DFT (r2SCAN) run on Au4Mn (I4/m) finished: atomic volume = 17.1 A^3/atom
DFT (r2SCAN) run on SnAu2Na3 (Fmm2) finished: atomic volume = 23.3 A^3/atom
DFT (r2SCAN) run on GaHg2AgTe4 (I-42m) finished: atomic volume = 33.0 A^3/atom
DFT (PBEsol) run on GaGeO3 (P-31m) finished: atomic volume = 12.5 A^3/atom